With r²SCAN, we obtain for an O atom (bonded to 3 In and 1 Ga; 2.69 Å from the defect) at an O vacancy (charge +2; the missing O was bonded to 2 In and 2 Ga; nearest metals Ga at 2.3 Å, Ga at 2.3 Å, In at 2.4 Å, In at 2.4 Å and In at 3.6 Å) in amorphous In-Ga mixed oxide with a molar In-to-Ga ratio of 2:1 (remark: not checked against measurements; a learned potential made the glass; without the cell's charged background, about 0.2 eV higher per unit of positive charge; with the core hole its sign may differ) an initial-state O 1s core-level binding energy shift relative to the O average in the defect-free film of 0.65 eV and an initial-state O 1s core-level binding energy shift relative to the same atom in the defect-free structure of 0.34 eV. Calculations on interstitial manganese in gallium aluminum nitride GaAl7N8 (Cm, no. 8) (atomically ordered alloy, growth limit most favourable to defect formation, manganese chemical potential of -0.39 eV measured from the element) with r2SCAN with HSE06 band edges (remark: a lower state may be missing; the defect may not keep this charge in a larger cell; not checked against measurements) yield a defect formation energy ΔHD,q (q = -3, EF = EV) of 23.73 eV. Calculations on a palladium substitutional on aluminum in aluminum nitride AlN (charge 0, spin 3/2, about C3v symmetry, nucleus: Al with 4 N at 1.89 to 1.91 Å, 4.98 Å from the atom with the most spin) with HSE (remark: the isotropic part lacks core polarization) yield an isotropic component of the aluminum-27 hyperfine interaction of 1.61 MHz and a ²⁷Al dipolar hyperfine coupling b (A∥ = a_iso + 2b) of 0.37 MHz. Calculations on a surface Si atom (bonded to O and 3 N, and to O of the adsorbate; 1.9 Å below the adsorbate-free surface's top heavy atom) beside intact adsorbed hexafluoroacetylacetone (enol) on non-crystalline Si2N2O with 1.7 NH2, 3.4 OH and 3.4 NH terminations per nm² (surface coverage 0.85 nm⁻²) with r2SCAN+rVV10 (remark: one small patch, and a learned potential made the glass; the surface is metastable, as it has a lower form; at best metastable, as a reacted form is lower) yield a d(Si–O) of 1.64 angstrom, a shortest Si-N bond distance of 1.77 angstrom, a largest bonded Si–N distance of 1.93 angstrom and a silicon–oxygen bond distance to the adsorbate of 1.81 angstrom. With RPBE//r2SCAN+rVV10, we obtain for the ligand transfer Cl* + Zn(CH3)2 → CH3* + ZnCl(CH3), which hands CH3 to a top Hf atom (originally bonded to 4 O and 3 Cl) on HfO2(-111) (monoclinic, chlorinated surface, 9.2 Cl/nm²) (1.31 nm² supercell) (remark: not checked against measurements; a far lower form of the product probably exists; includes the strain of a crowded layer; the product has a lower form) a reaction energy ΔE = E(separated products) − E(separated reactants) of 1.22 eV and a desorption energy of the volatile product of -0.32 eV. With r2SCAN on r2SCAN+rVV10 geometries, we obtain for the adsorbed product of the step O-HfCl3* + H2O → O-HfCl2(OH)* + HCl (earlier: HfCl4 binds at O-H and loses Cl as HCl) on monoclinic ZrO2(001) hydroxylated to 7.5 bridged OH groups/nm² (surface coverage 0.93 nm⁻²) (remark: the product may have lower forms) an adsorption-induced vacuum level shift ΔE_vac (relative to the surface without adsorbate) of 0.69 eV. Calculations on the etch step Cl2(g) → Cl (on the site's neighbour Si and the site's own Sn) + Cl (on the site's own Sn), with the surface's Si-Sn (the named bond) parted (the first reaction of Cl2 near the Sn-Si back bond of (*Si)2SnCl2; once the site has reacted with 1 Cl2; Sn in place of the reacting Si atom) on (2×1)-reconstructed Si(100) surface with each dimer atom capped by a single Cl (cell area 1.18 nm²) with RPBE//r2SCAN+rVV10 (remark: r2SCAN+rVV10 missed its lab check on barriers; a higher saddle may lie on the way; another bond may react more easily; includes the strain of a crowded layer) yield an activation energy Ea with respect to the adsorbed reactant state of 1.48 eV, a transition-state energy relative to the separated reactants of 1.58 eV, a reverse barrier of 2.47 eV and an overall reaction barrier, taken as the greatest climb from any state to one after it of 1.58 eV. Calculations on a vanadium substitutional on hafnium in hafnon (HfO4Si) (charge -1, spin 1, about Cs symmetry, nucleus: O with 1 Si at 1.62 Å, 1 V at 2.01 Å and 1 Hf at 2.20 Å, 2.01 Å from the atom with the most spin) with DD-PBE0 on HSE06 geometries yield an isotropic ¹⁷O HFCC of 5.51 MHz, an electron–nuclear dipolar coupling constant T for ¹⁷O (A∥ = A_iso + 2T) of -0.83 MHz, a ¹⁷O CQ of 3.13 MHz and a spin density integrated over the atom's Voronoi cell of 0.026 electrons.